Simulation summary

the reaction Mo((CH3)3CN)2(N(CH3)2)2* → Mo(CH3C(CH2)(CH3)N)((CH3)3CN)(N(CH3)2)2* + H* on Mo(321) precovered with 9.0 NH per nm² (1.67 nm² cell) was studied in harmonic transition-state theory on optB88-vdW//rev-vdW-DF2 (remark: the same calculation in rev-vdW-DF2 missed its lab check on clean surfaces' barriers; the barrier may be far too high, as the path may not begin at the reactant's lowest pose; the search may have missed a lower arrangement of the layer; any barrier to entering the layer is left out; may be too fast, as any rise to the separated fragments isn't counted), where its log10 of the probability of reaction per impinging gas molecule at 300 °C, provided the layer does not block it equals -5.7.
The band of the antisymmetric Ru-O stretch of O bonded to C and three Ru (mixed with the skeletal bend at Ru bonded to O and 9 Ru; 2 modes per cell) at the reacting site before the step OMe* → H2C=O* + H* (earlier: OMe is adsorbed alone) on pristine Ru(0001) slab (supercell cross-section 1.0 nm²) was studied in DFT (PBEsol) (remark: not checked against measurements), where its IIR per cell (E ⊥ surface) equals 0.2 km/mol.
A C atom (in C2H3O2; bonded to 2 O and C) of reacted acetic acid (split into C2H3O2 (on Zn) and H (on O)) on bare wurtzite ZnO(10-10) (coverage 0.75 per nm²) was studied in r²SCAN ΔSCF on r²SCAN+rVV10 geometries (remark: not checked against measurements; other products may be lower; less sure, as electrons probably drifted into a level that the hole pulls down), where its BE(C 1s) − BE(C 1s, C bonded to 2 O and C in AcOH gas) equals -1.68 eV and its final-state contribution to the C 1s core-level shift relative to C bonded to 2 O and C in gas-phase AcOH equals -1.95 eV.
The band of the up-and-down vibration of H bonded to three Rh (one mode per cell) at the reacting site before the step Br* + H* → HBr (earlier: HBr dissociates at a bond to H) on pristine Rh(111) slab (supercell cross-section 1.0 nm²) was studied in DFT (PBEsol) (remark: not checked against measurements), where its IIR per cell (E ⊥ surface) equals 0.1 km/mol.